Q: What does r2SCAN give for V_Pt^{0} (site 2 of 4) in tetragonal Ca2Pt7GaSi3 in #119 (26-atom cell, from the pure elements)?
A: The formation energy is 2.6 eV.

Task: estimate the PBEsol result for a neutral Si-on-C antisite in GeSiC in P-3m1 (24-atom cell, from the pure elements).
Answer: formation energy -0.3 eV

Task: estimate the r2SCAN result for V_Ge^{0} (site 2 of 4) in monoclinic ordered GeS0.25Se0.75 in #7 (32-atom cell, from the pure elements) (remark: doubtful: it includes the strain energy of another functional's geometry).
Answer: formation energy 1.1 eV

Q: What does PBEsol give for As_Sb^{0} (site 2 of 3) in monoclinic ordered In0.875Ga0.125As0.625Sb0.375 in #6 (32-atom cell, from the pure elements)?
A: The formation energy is -0.3 eV.

Q: What does PET-OMat-S (machine-learned potential) give for W_Mo^{0} (site 2 of 3) in orthorhombic W7Mo5 in #65 (24-atom cell, Mo-rich)?
A: The formation energy is 0.0 eV.

Q: What does r2SCAN give for V_Ba^{0} in tetragonal BaPtAl6 in #123 (32-atom cell, from the pure elements)?
A: The formation energy is 3.2 eV.

Task: estimate the LDA result for V_K^{0} in hexagonal KCuS in #194 (24-atom cell, from the pure elements) (remark: doubtful: it includes the strain energy of another functional's geometry).
Answer: formation energy 2.4 eV

Q: What does HSE06 give for H_i^{0} in orthorhombic ordered AlAs0.5Sb0.5 in #25 (48-atom cell, from the pure elements) (remark: doubtful: it includes the strain energy of another functional's geometry)?
A: The formation energy is 1.7 eV.

Task: estimate the MACE-MPA-0 (machine-learned potential) result for S_Pt^{0} (site 3 of 5) in trigonal ordered PtSSe0.6Te0.4 in #156 (45-atom cell, from the pure elements) (remark: doubtful: it includes the strain energy of another functional's geometry).
Answer: formation energy 2.2 eV

Q: What does PBEsol give for V_Sn^{0} (next to 2 Ge, 1 Si and 1 Sn) in orthorhombic ordered Sn0.375Si0.125Ge0.5 in #38 (32-atom cell, from the pure elements) (remark: doubtful: a label or description may not fit the structure that was computed)?
A: The formation energy is 1.6 eV.

Q: What does TM give for Ti_Cu^{0} in monoclinic Hf2TiCu4Si4 in #12 (33-atom cell, from the pure elements) (remark: doubtful: it includes the strain energy of another functional's geometry)?
A: The formation energy is 0.6 eV.

Q: What does LDA give for Mg_Sn^{0} in monoclinic MgGaSnN3 in #9 (36-atom cell, from the pure elements) (remark: doubtful: it includes the strain energy of another functional's geometry)?
A: The formation energy is 1.9 eV.

Task: estimate the PET-MAD-S 1.6 (machine-learned potential) result for Mo_Se^{0} (site 4 of 4) in orthorhombic TaNb2MoSe8 in #25 (24-atom cell, from the pure elements) (remark: doubtful: it includes the strain energy of another functional's geometry).
Answer: formation energy 4.5 eV

Q: What does PET-OMAD-S (machine-learned potential) give for V_Zr^{0} (site 1 of 2) in tetragonal Zr3In in #139 (36-atom cell, Zr-rich)?
A: The formation energy is 2.0 eV.

Task: estimate the BEEF-vdW result for a neutral Cu vacancy in TiCuSb in I4/mmm (30-atom cell, from the pure elements) (remark: doubtful: it includes the strain energy of another functional's geometry).
Answer: formation energy 0.3 eV

Q: What does HSE06 give for V_Ti^{0} in trigonal Ti6CN in #163 (48-atom cell, from the pure elements) (remark: doubtful: it includes the strain energy of another functional's geometry)?
A: The formation energy is 4.1 eV.

Task: estimate the LDA result for a neutral H interstitial in AgSbO3 in C2/m (30-atom cell, from the pure elements) (remark: doubtful: it includes the strain energy of another functional's geometry).
Answer: formation energy -0.4 eV

Q: What does r2SCAN give for V_Ga^{0} (site 4 of 4) in monoclinic Ga2AlN3 in #6 (48-atom cell, from the pure elements)?
A: The formation energy is 7.4 eV.

Task: estimate the r2SCAN result for Ga_Zn^{0} (4-fold site) in tetragonal Sr2Pt4Zn3Ga in #115 (30-atom cell, from the pure elements).
Answer: formation energy -0.3 eV

Task: estimate the optB88-vdW result for a neutral Pt-on-Bi antisite (site 2 of 2) in PtPd12Bi3 in P4/mmm (32-atom cell, from the pure elements) (remark: doubtful: it includes the strain energy of another functional's geometry).
Answer: formation energy 0.0 eV

Task: estimate the HSE06 result for Pt_P^{0} in rhombohedral K4PtP2 in #166 (28-atom cell, from the pure elements) (remark: doubtful: it includes the strain energy of another functional's geometry).
Answer: formation energy 1.6 eV

Q: What does LDA give for V_Al^{0} in rhombohedral Ca2RhAl3 in #166 (24-atom cell, from the pure elements) (remark: doubtful: it includes the strain energy of another functional's geometry)?
A: The formation energy is 1.9 eV.

Q: What does PET-OMat-S (machine-learned potential) give for a neutral Si-on-Sn antisite in CdSnSiO5 in C2/c (48-atom cell, from the pure elements)?
A: The formation energy is -2.1 eV.

Q: What does SevenNet-l3i5+D3(BJ) (machine-learned potential) give for Ga_Sb^{0} (site 3 of 3) in triclinic Ga6AlAs4Sb3 in #1 (28-atom cell, from the pure elements)?
A: The formation energy is 0.7 eV.

Q: What does LDA give for Ni_Ti^{0} in hexagonal TiNi2Al in #194 (32-atom cell, from the pure elements) (remark: doubtful: it includes the strain energy of another functional's geometry)?
A: The formation energy is 2.1 eV.

Task: estimate the LDA result for a neutral Pb vacancy (site 2 of 7) in Pb7S5SeTe in Imm2 (28-atom cell, from the pure elements).
Answer: formation energy 2.1 eV

Task: estimate the HSE06 result for a neutral B interstitial in La2AgGa2 in C2/m (30-atom cell, from the pure elements) (remark: doubtful: it includes the strain energy of another functional's geometry).
Answer: formation energy 1.3 eV

Task: estimate the SevenNet-l3i5 (machine-learned potential) result for O_i^{0} in rhombohedral Na2AgSbCl6 in #146 (40-atom cell, from the pure elements).
Answer: formation energy 0.8 eV

Task: estimate the SevenNet-0 (machine-learned potential) result for V_Sn^{0} (site 3 of 3) in trigonal ordered Sn0.1875Ge0.75Si0.0625 in #156 (48-atom cell, from the pure elements).
Answer: formation energy 0.9 eV

Task: estimate the r2SCAN result for Rh_V^{0} in hexagonal V2RhC in #194 (32-atom cell, from the pure elements).
Answer: formation energy 1.7 eV

Q: What does PBEsol give for a neutral Ti vacancy (next to 12 Co, 3 Nb and 1 Ti) in Ti3NbCo8 in Cm (36-atom cell, from the pure elements)?
A: The formation energy is 2.9 eV.

Task: estimate the HSE06 result for a neutral Pt vacancy (12-fold site) in ScPt5P in P4/mmm (28-atom cell, from the pure elements) (remark: doubtful: it includes the strain energy of another functional's geometry).
Answer: formation energy 2.1 eV